Computed values

Q: What does ωB97M-V//r²SCAN+rVV10 give for the reaction N-H* + AlMe2(OiPr) → N-AlMe(OiPr)* + CH4 (first ligand exchange) on α-cristobalite SiO2(101) with 4.9 × 10¹⁴ NH2 groups per cm² (1.63 nm² supercell) (remark: not checked against measurements; the surface is metastable, as it has a lower form)?
A: The binding energy before reaction (negative if bound) is -1.62 eV, the reaction energy with both reactants and products at infinite separation is -2.23 eV, the overall reaction energy at the best site found, separated reactants to separated products is -2.33 eV, the reaction energy excluding product desorption (separated reactants to adsorbed products) is -2.38 eV and the product desorption energy is 0.15 eV.

Task: estimate the RPBE//r²SCAN+rVV10 result for the etch step (*Ge)3GeCl + HCl(g) → (*Ge)2GeCl2 + *GeH (HCl breaking the Ge-Ge back bond) on Cl-terminated Ge(111) with one Cl per top-layer Ge atom (1.25 nm² supercell) (remark: not checked against measurements).
Answer: initial-state adsorption energy E_ads (negative values indicate binding) 0.05 eV and energy of the product relative to the separated reactants 2.05 eV

Task: estimate the RPBE//r²SCAN+rVV10 result for the reaction SiH2Cl2(g) → SiH2Cl* + Cl* (dissociative adsorption; SiH2Cl goes to the C atom and Cl to the Si atom) at an atom of a step's edge and a top atom bonded to it (bare C and bare Si) on 4H-SiC(0001) with bilayer-height steps and H termination away from the reaction site (2.62 nm² supercell) (remark: not checked against measurements).
Answer: binding energy before reaction (negative if bound) 0.11 eV and E(product) − E(separated reactants) -1.55 eV

Task: estimate the rev-vdW-DF2//r²SCAN+rVV10 result for the reaction SiCl2(g) + H* → SiHCl2* (insertion in a surface bond) at a surface Si atom at a step's edge on H-terminated Si(001)-(2×1) with nonrebonded SB steps (4.73 nm² supercell) (remark: not checked against measurements).
Answer: binding energy before reaction (negative if bound) -0.48 eV and E(product) − E(separated reactants) -1.44 eV

Q: What does rev-vdW-DF2//r²SCAN+rVV10 give for the ligand transfer F* + Si(CH3)4 → CH3* + SiF(CH3)3, which hands CH3 to a top Si atom (originally bonded to 3 N and 1 F) on β-Si3N4(0001) surface terminated with 6.0 F and 6.0 NH per nm² (1.50 nm² supercell) (remark: not checked against measurements)?
A: The initial-state adsorption energy E_ads (negative values indicate binding) is -0.31 eV, the energy of the separated products relative to the separated reactants is 0.05 eV, the E(adsorbed products) − E(separated reactants) is -0.44 eV and the E_des of the gaseous product is 0.49 eV.

Task: estimate the HSE06-D3(BJ)//r²SCAN+rVV10 result for the ligand transfer F* + Hhfac → hfac* + HF, which hands hfac to a top Hf atom (originally bonded to 5 F and 1 O) on amorphous HfO2 with 6.7 F per nm² (1.19 nm² cell) (remark: not checked against measurements; one patch of a glass that a learned potential made; the surface is metastable, as it has a lower form).
Answer: initial-state adsorption energy E_ads (negative values indicate binding) -1.26 eV, energy of the separated products relative to the separated reactants -0.46 eV, E(adsorbed products) − E(separated reactants) -0.26 eV, E_des of the gaseous product -0.20 eV and reaction energy from the separated reactants to the separated products, in the surface's lowest form found -0.47 eV

Q: What does rev-vdW-DF2//r²SCAN+rVV10 give for the reaction SiH4(g) → SiH3* + H* (dissociative adsorption; SiH3 goes to the N atom and H to the Al atom) at two bonded surface atoms (bare Al and bare N) on bare AlN(11-20) (1.07 nm² supercell) (remark: not checked against measurements)?
A: The binding energy before reaction (negative if bound) is -0.75 eV and the E(product) − E(separated reactants) is -1.58 eV.

Task: estimate the r²SCAN+rVV10 result for the reaction (O)2GaEt* + H2O → (O)2Ga(OH)* + C2H6 (co-reactant's ligand exchange; following O-H* + GaEt3 → O-GaEt2* + C2H6 and then O-H* + O-GaEt2* → (O)2GaEt* + C2H6; the grafted Ga is bonded to two O and two OH of the surface) on β-Ga2O3(010), hydroxylated, terminal OH 5.8 nm⁻², bridging OH 5.8 nm⁻² (1.37 nm² supercell) (remark: not checked against measurements).
Answer: binding energy before reaction (negative if bound) -1.21 eV, reaction energy with both reactants and products at infinite separation -0.51 eV, overall reaction energy at the best site found, separated reactants to separated products -0.87 eV, reaction energy excluding product desorption (separated reactants to adsorbed products) -0.90 eV and product desorption energy 0.39 eV